Task: estimate the PBE+rVV10L result for YAlInN₃ (P3m1).
Answer: CBM effective mass 0.43 m0

Task: estimate the PBE+D3(BJ) result for SrAl2B2Se7 (R32).
Answer: CBM effective mass 0.75 m0

Q: What does DFT-PBEsol give for In₆GaAlN₈ (P3m1) (-1.5% uniaxial strain along [0001])?
A: The CBM effective mass is 0.05 m0.

Q: What does revPBE give for InAlN₂O₈ (C2)?
A: The CBM effective mass is 0.67 m0.

Task: estimate the DFT (LDA) result for In2BiSe4 (P4/nnc).
Answer: CBM effective mass 0.27 m0

Task: estimate the revPBE result for zinc-blende InP (F4̄3m).
Answer: CBM effective mass 0.04 m0
As measured, InP (F-43m) has an electron mass of 0.08 m_e (300 K).

Q: What does DFT (r2SCAN) give for TiSi₂GeO₈ (P1̄) (remark: doubtful)?
A: The CBM effective mass is 2.27 m0.

Q: What does DFT-PBEsol give for rock-salt SrS (Fm-3m)?
A: The CBM effective mass is 0.40 m0.

Task: estimate the DFT-PBE result for trigonal Mg₃As₂ (+1% biaxial strain in the (10-10) plane) (remark: doubtful: the k-points may have missed a band edge, or a crossing of bands).
Answer: CBM effective mass 0.26 m0

Q: What does DFT (LDA) give for InGa3S4 (P3m1)?
A: The CBM effective mass is 0.17 m0.

Q: What does DFT-PBEsol give for MgZnSe2 (P-4m2)?
A: The CBM effective mass is 0.13 m0.

Q: What does RPBE+U give for Na₃BiO₄ (I4̄2m)?
A: The CBM effective mass is 0.57 m0.

Task: estimate the DFT-PBE result for Mg₃Cd₃Zn₂S₈ (C2/m) (at 3 GPa) (remark: doubtful).
Answer: CBM effective mass 0.27 m0

Task: estimate the DFT (r2SCAN) result for HfZrTi₂O₈ (Cm) (+1.12% shear strain between [010] and [100]) (remark: doubtful).
Answer: CBM effective mass 2.36 m0

Q: What does mBJ give for PbSe₂O₅ (P2₁/c)?
A: The CBM effective mass is 1.59 m0.

Task: estimate the WC result for Ga₃AlP₄ (P3m1).
Answer: CBM effective mass 0.28 m0